BaBi2Mg4Sn [R-3m] by HSE06 → enthalpy of formation -0.58 eV atom⁻¹
Sc17Ti18N36 [I-4m2] by r2SCAN → modulus of rigidity 185 GPa, E-modulus 443 GPa